First-principles data

crystal & space group & case & theory & density of states N(E) averaged over approximately EF ± 0.4 eV [states/eV per atom] \\
\hline
Ti12In3Sn & Pmmm & Zn substituting for In (site 1 of 2), 1 in 6 & DFT-HSE06 & 0.969 \\